{"compound": "reactant complex of the gas-phase reaction Al(CH3CH(CH3)O)(CH3)2 + B(OH)(OSiH3)2 → Al(OB(OSiH3)2)(CH3CH(CH3)O)(CH3) + CH4", "system": "singlet; second reactant: a molecular model of boron's hydroxyl; surface modeled: silica", "method": "PBE0-D3(BJ)//ωB97X-D3(BJ)", "remark": "not checked against measurements", "ΔH(298 K) relative to separated reactants [kJ mol⁻¹]": -123.3}
{"compound": "niobium arsenide", "space_group": "#109", "system": "freestanding 1.77 nm (001) film, 12 atomic layers, unlike faces with the top one Nb-terminated, with 8.3 F atoms/nm² adsorbed in an ordered layer on the top face, 300 K, current along the more conductive in-plane <100> axis", "method": "PBEsol on rescaled r²SCAN geometries", "remark": "not checked against measurements", "width-normalised Sharvin conductance GSh/W [G₀/nm]": 8.14, "conductance per unit cross-section in the ballistic limit [×10¹⁵ S/m²]": 0.360, "area-normalized ballistic conductance relative to bulk": 6.62, "σ/σ_bulk in the constant relaxation time approximation with τ = τ_bulk": 5.13, "ballistic conductance normalized to the clean-film value in the same crystallographic direction": 1.06}
{"compound": "distorted cubic TaN(100) without adsorbates", "system": "surface N atom (bonded to 5 Ta, and to Mo of the adsorbate; 0.6 Å below the adsorbate-free surface's top heavy atom) beside intact adsorbed MoF6, coverage 0.65 per nm²", "method": "r²SCAN+rVV10", "remark": "the thin slab distorts; the surface is metastable, as it has a lower form; at best metastable, as a reacted form is lower", "shortest N–Ta bond [Å]": 2.19, "length of the longest nitrogen–tantalum bond [Å]": 2.31, "r(N_surf–Mo_ads) [Å]": 2.19}
{"compound": "free pair of neutral silicon and mercury atoms", "system": "lowest electronic state found", "method": "scalar-relativistic r²SCAN", "HOMO eigenvalue at an interatomic distance of 2 Å [eV]": -4.95, "HOMO eigenvalue at an interatomic distance of 2.2 Å [eV]": -4.84, "HOMO eigenvalue at an interatomic distance of 2.4 Å [eV]": -4.76}
{"compound": "amorphous SiO2 with 4.1 OH per nm²", "system": "reaction O-H* + HfCp(NMe2)3 → O-Hf(C5H5)(NMe2)2* + HNMe2 (HfCp(NMe2)3 = (cyclopentadienyl)tris(dimethylamido)hafnium) at a full inhibitor layer of trimethoxy(phenyl)silane (bound by SiPh(OMe)3 + H* → SiC8H11O2* + CH4O; 2.1 per nm²), less one molecule per cell,, 1.45 nm² cell", "method": "r²SCAN+rVV10", "remark": "one patch of a glass that a learned potential made; the reference layer relaxed to a lower form; the slab has a lower form", "Bader net atomic charge of the reacting O at the saddle point [e]": -1.54, "Bader net atomic charge of the reacting H at the saddle point [e]": 0.60, "Bader net atomic charge of the reacting Hf at the saddle point [e]": 2.36, "Bader net atomic charge of the reacting N at the saddle point [e]": -1.22}
{"compound": "Hf-alloyed SrTiO3 perovskite with 1 Hf on the Ti sublattice per 4 formula units", "system": "(110) film clamped to the lattice of SrRuO3, space group P1, pseudocubic axes a ≤ b", "method": "DFT-LDA", "remark": "the same calculation in r2SCAN+rVV10 missed its lab check; for one orientation of the dopants; the cell is polar, so this may be a frozen ferroelectric's response; r2SCAN+rVV10 missed a lab check of how strain shifts anatase's soft mode; omits the quantum motion that keeps real SrTiO3 non-polar", "soft-mode frequency ωs in the a direction [cm⁻¹]": 70, "soft TO mode frequency for E ∥ b [cm⁻¹]": 42, "soft-mode frequency along the c axis [cm⁻¹]": 79, "relative weight of the soft mode in the phonon part of the permittivity (E ∥ a)": 0.22, "soft-mode fraction of the ionic dielectric constant along b": 0.30, "soft-mode fraction of the ionic dielectric constant along c": 0.35}
{"compound": "orthorhombic Pca2_1 ZrO2 with Gd and Ti on 6.25% and 3.12% of the cation sites and compensating V_O on 1.56% of the O sites", "system": "stress-free, one quasi-random Zr29Gd2TiO63 cell, uniform polarization reversal with the polar and spacer layers swapping roles", "method": "r2SCAN meta-GGA", "remark": "not checked against measurements", "polarization reversal barrier [meV per formula unit]": 20.1, "energy of the polarization-reversed state with respect to the starting state, for a fixed dopant arrangement [meV per formula unit]": 7.1, "c-axis spontaneous polarization, half the polarization change on switching [μC/cm2]": 44.5}
{"compound": "the gas-phase dissociation Co(SiCl3)(CO)⁻ → Co(CO) + SiCl3⁻", "method": "ωB97M-V//ωB97X-D3(BJ)", "remark": "not checked against measurements; spin-contaminated", "energy of dissociation at 0 K [eV]": 2.12}
{"compound": "amorphous oxide with a metal composition of In:Ga:Zn = 4:1:1", "system": "O atom (neighbours In at 2.18 Å (which has 5 O), In at 2.21 Å (6 O), In at 2.23 Å (6 O), Zn at 2.30 Å (5 O); 4.8 Å from the defect) at an O vacancy holding one H (charge 0; as H on metal; the missing O was bonded to 3 In and 1 Zn; nearest metals Zn at 1.6 Å, In at 2.1 Å, In at 2.2 Å, In at 3.6 Å and In at 3.6 Å)", "method": "LAK on r²SCAN geometries", "remark": "a learned potential made the glass; this form is never the stable one in HSE06", "local s spin magnetization inside the PAW sphere [electrons]": 0.007, "α minus β p-electron population in the atom's PAW sphere [electrons]": 0.080}
{"compound": "amorphous oxide with a metal composition of In:Ga:Zn = 5:1:6", "system": "O atom (bonded to 2 In and 1 Zn; to 1 In and 2 Zn without the defect; 2.61 Å from the defect) at interstitial H (charge -1; as H on metal; nearest metals Zn at 1.7 Å, Zn at 1.7 Å, Zn at 1.8 Å, In at 2.9 Å and Zn at 3.3 Å)", "method": "r2SCAN meta-GGA", "remark": "not checked against measurements; a learned potential made the glass; usually not the lowest form at this charge; includes a lasting rearrangement of the glass; without the cell's charged background, about 0.2 eV higher per unit of positive charge; with the core hole its sign may differ", "O 1s binding energy shift in the initial-state approximation, relative to the O mean in the pristine film [eV]": -0.10, "ΔEB(O 1s, initial state) with respect to the same site in the defect-free cell [eV]": -0.34}
{"compound": "ionizing collision of an electron with a free AlCl2(OCH2CF3) molecule producing AlCl(OCH2CF3) + Cl⁺ + 2e", "method": "r²SCAN-D4//ωB97X-D3(BJ)", "remark": "not checked against measurements", "0 K thermochemical limit for the reaction [eV]": 18.08}
{"compound": "the aqueous cleavage of the Si-Si bond of Si(SiH3)2(OH)-SiH3 (a cluster model of silicon) by F⁻", "system": "2 further explicit waters, etchant at 1 mol/L, associative path", "method": "ωB97M-V/SMD//B3LYP-D4", "remark": "this method missed its lab check", "electronic energy of the product complex relative to the isolated reactants [kJ mol⁻¹]": -116.4}
{"compound": "Cl/Al(110) with 13.3 Cl atoms nm⁻² adsorbed on the originally clean surface", "system": "0.90 nm² cell", "method": "r²SCAN+rVV10", "remark": "a rebuilt layer, which a real surface needn't reach; from a provisional projection", "average Cl–Al ICOHP of added Cl bonded to 1 Al [eV]": -7.29, "⟨ICOBI⟩(Cl–Al), added Cl, CN_Al = 1": 0.92}
{"compound": "interstitial H in amorphous In-Ga-Sn-Zn oxide (In:Ga:Sn:Zn = 2:1:1:2)", "system": "charge -1, as a hydroxyl whose O is bonded to Sn at 2.11 Å, Sn at 2.39 Å, with the next O 1.96 Å from H", "method": "r2SCAN meta-GGA", "remark": "a learned potential made the glass; this method's wavenumbers just missed their lab check", "harmonic O-H stretching frequency [cm⁻¹]": 3620, "O-H bond length [Å]": 0.972, "QTAIM charge of H [e]": 0.59}
{"compound": "amorphous AlN", "system": "reaction Al-N + H2 → Al-H + H-N of one molecule with one Al-N bond, at one 1.97 Å bond picked as typical, with the attacked Al bonded to 4 N, and the leaving N to 4 Al at angles of 89°, 107° and 112° to the bond, at the transition state", "method": "r²SCAN+rVV10", "remark": "a learned potential made the glass; other bonds change too; leaves out any barrier to the bond's final parting", "atoms-in-molecules (AIM) charge on the Al undergoing attack [e]": 2.41, "net atomic charge of the leaving N from Bader analysis [e]": -2.13, "AIM charge on the attacking hydrogen atom from the reactant molecule [e]": -0.60, "partial charge (Bader) on the transferred H [e]": 0.25}
{"compound": "protolytic elimination of HCl from MoO2Cl2 + N2H4 to form MoO2(NH2NH)Cl in the gas phase", "method": "r²SCAN-D4//ωB97X-D3(BJ)", "remark": "the same calculation in ωB97M-V missed its lab check on activation energies; the saddle lies below the separated products", "ΔH‡(298 K) relative to separated reactants on the singlet surface [kJ mol⁻¹]": 5.5}
{"compound": "Mo(110)-(2×1) with 0.5 ML of O in threefold hollow sites", "system": "S atom (in C2H5S; bonded to C, and to 3 Mo of the surface) of reacted EtSH (split into C2H5S (on Mo) and H (on Mo)), coverage 0.89 per nm²", "method": "PBEsol ΔSCF on r²SCAN+rVV10 geometries", "remark": "its lab check passed, but had no case like this; other products may be lower", "binding energy Eb of the sulfur 2p3/2 level with respect to the Fermi energy after calibration to one experimental line [eV]": 162.39}
{"compound": "4H-silicon carbide", "system": "substitutional Be impurity at the C site (Be_C), on the quasi-cubic site of C, net spin 1 μB at charge +3 and 0 μB at charge +2", "method": "DD-r²SCAN", "remark": "it has rearranged away from the named sites; a lower electronic state was found; such values missed their lab check", "classical (Franck-Condon) emission energy for radiative electron capture at charge +3 [eV]": 1.79, "vertical absorption energy for exciting an electron from the defect at charge +2 to the conduction band [eV]": 3.20, "vertical transition energy for radiative hole capture, initial charge state +2 [eV]": 0.31, "vertical absorption energy for exciting a valence band electron to the defect at charge +3 [eV]": 1.71}
{"compound": "substrate-free film of 6 cation layers cut parallel to (10-10) from a wurtzite-type GaN crystal (P63mc)", "system": "2×1 cell, with 2 H2O taken up on each face per 33 Å² cell", "method": "r²SCAN+rVV10", "remark": "not checked against measurements", "mean bond distance from surface N to its 4 nearest-neighbor cations [Å]": 1.94, "Bader partial charge averaged over surface nitrogen atoms bridging 4 cations [e]": -1.62, "mean surface M–(μ_3-NH) distance [Å]": 1.95, "average q_Bader of surface NH bound to 3 cations [e]": -1.06, "average M–OH bond length for surface OH coordinated to 1 cation [Å]": 1.83, "average Bader charge per surface OH with 1 cation neighbor [e]": -0.66}
{"compound": "HCOOH* dissociation to COOH* + H* on Cl/Rh(111) with 6.0 Cl atoms/nm²", "system": "1.01 nm² cell", "method": "rev-vdW-DF2", "stretched C-H bond length in the TS geometry (bond breaking) [Å]": 1.32, "TS imaginary mode frequency with a frozen slab (absolute value) [cm⁻¹]": 111, "q_Bader(ads) at the TS [e]": -0.09, "zero-point vibrational energy correction to the forward reaction barrier [eV]": -0.11}
{"compound": "amorphous Ga2O3", "system": "H atom (neighbours Ga at 1.68 Å (which has 2 O), Ga at 1.90 Å (4 O); nearest O at 2.32 and 2.45 Å) at an O vacancy holding one H (charge -1; as H on metal; the missing O was bonded to 4 Ga; nearest metals Ga at 1.2 Å, Ga at 1.5 Å, Ga at 3.2 Å, Ga at 3.4 Å and Ga at 3.4 Å)", "method": "HSE06 on r²SCAN geometries", "remark": "such values missed their lab check, which had only other elements; a learned potential made the glass; metals trap two of the electrons, and in HSE06 such forms are almost never as stable as charge +1", "quadrupolar coupling C_Q(²H) [MHz]": 0.065, "asymmetry ηQ of the quadrupole coupling tensor": 0.27}
{"compound": "Cu", "space_group": "Fm-3m", "system": "Ca on Cu's site at the intrinsic stacking fault on (111)", "method": "RPBE on r²SCAN geometries", "remark": "not checked against measurements", "segregation energy at the site closest to the fault plane (negative = bound) [eV]": -0.068}
{"compound": "gaseous MoF5Cl", "system": "name: chloropentafluoromolybdenum", "method": "binary-encounter-Bethe (BEB) theory on Hartree-Fock orbitals with an ωB97M-V threshold", "remark": "not checked against measurements; Hartree-Fock's electronic state may differ from DFT's", "electron collisional ionisation rate coefficient in a Maxwellian plasma with kT_e = 2 eV [m³/s]": 4.4e-17, "electron collisional ionisation rate coefficient in a Maxwellian plasma with kT_e = 3 eV [m³/s]": 5.7e-16, "electron collisional ionisation rate coefficient in a Maxwellian plasma with kT_e = 5 eV [m³/s]": 5.7e-15, "electron collisional ionisation rate coefficient in a Maxwellian plasma with kT_e = 10 eV [m³/s]": 4.3e-14}
{"compound": "tantalum disilicide", "space_group": "#180", "system": "substitutional Cl impurity at the Si site (Cl_Si)", "method": "RPBE + defect scattering theory", "remark": "not checked against measurements", "average residual resistivity per at.% over crystal directions, dilute limit [μΩ cm per at.%]": 50.4}
{"compound": "amorphous In-Ga-Zn oxide (In:Ga:Zn = 1:2:1)", "system": "Ga atom (bonded to 4 O at 1.81 to 1.92 Å) (the highest in coupling of 3 such), defect-free, quenched sample 2", "method": "r²SCAN with semicore states", "remark": "such values missed their lab check; a learned potential made the glass", "⁷¹Ga quadrupolar coupling constant C_Q [MHz]": 19.8}
{"compound": "interstitial C segregated to the tetragonal MoSi2(110)/TiN(111) interface with N termination of the TiN", "system": "one solute atom per 0.71 nm², matched at 4:9 surface cells, rotated by 0.1°, TiN strained by 0.9% and 0.6%", "method": "GGA-PBEsol", "remark": "the same calculation in r2SCAN missed its lab check; an idealized interface, with no sites tried inside the TiN; the fracture surfaces are metastable", "Rice-Wang change in work of separation per solute atom, solute on the TiN fracture surface (negative if embrittling) [eV]": -0.85}
{"compound": "reaction SiI* → I* + Si* on Si-terminated MnP-type RhSi(011) (axes b < a < c)", "method": "rev-vdW-DF2", "remark": "this method missed its lab check", "activation energy from the adsorbed reactant [eV]": 0.13}
{"compound": "Ir(111) with one fcc-bound O atom per four top-layer Ir atoms (2×2 periodicity)", "system": "C atom (in CH3; bonded to 3 H, and to Ir of the surface) of reacted ZnMe2 (split into CH3Zn (on Ir) and CH3 (on Ir)), coverage 0.98 per nm²", "method": "r²SCAN ΔSCF on r²SCAN+rVV10 geometries", "remark": "not checked against measurements; other products may be lower", "core-level C 1s binding-energy shift (relative to C bonded to 3 H and Zn in gaseous ZnMe2, after adding the adsorbate-free surface's work function) [eV]": -1.41, "initial-state part of the C 1s shift (relative to C bonded to 3 H and Zn in gaseous ZnMe2, after adding the adsorbate-free surface's work function) [eV]": 1.46, "final-state (screening) part of the C 1s shift (relative to C bonded to 3 H and Zn in gaseous ZnMe2, after adding the adsorbate-free surface's work function) [eV]": -2.87}
{"compound": "elementary step Ir(CO)* → Ir* + CO* on the Si termination of IrSi(011) (cell with b < a < c)", "method": "harmonic transition-state theory on rev-vdW-DF2", "remark": "this method missed its lab check on barriers", "log10(kf/s⁻¹) at 200 °C": -3.3, "log10(kf/s⁻¹) at 300 °C": -0.5, "log10(kf/s⁻¹) at 400 °C": 1.4, "log10 of the backward rate constant in site⁻¹ s⁻¹ at 300 °C and unit coverages": 8.6}
{"compound": "TaTe4", "space_group": "P4/mcc", "system": "r2SCAN structure", "method": "LAK", "remark": "without dispersion, so weakly bound layers or chains may lie too far apart", "Fermi velocity averaged over the Fermi surface [×10⁵ m/s]": 5.20}
{"compound": "one V atom on free-standing pristine monolayer 1H-MoSe2", "system": "at the transition state for passing through", "method": "r²SCAN+rVV10", "remark": "the top is a crossing of two electronic states", "absolute out-of-plane displacement from the sheet mid-plane [Å]": 1.83, "Bader effective charge of V, positive for electron loss [e]": 1.04, "V magnetic moment (Hirshfeld) [μ_B]": 1.48, "net magnetic moment (spin) [μ_B]": 1, "shortest V–Mo interatomic distance [Å]": 2.28, "shortest V–Se interatomic distance [Å]": 2.30}
{"compound": "the gas-phase reaction Hf(iPr)4 → Hf(iPr)3 + iPr", "method": "ωB97M-V//PBE0-D3(BJ)", "remark": "not checked against measurements", "BDE at 298 K [kJ mol⁻¹]": 313.0, "reaction Gibbs energy, ΔrG, at T = 298 K and p = 1 bar [kJ mol⁻¹]": 251, "reaction Gibbs energy, ΔrG, at T = 500 K and p = 1 bar [kJ mol⁻¹]": 208, "reaction Gibbs energy, ΔrG, at T = 700 K and p = 1 bar [kJ mol⁻¹]": 165}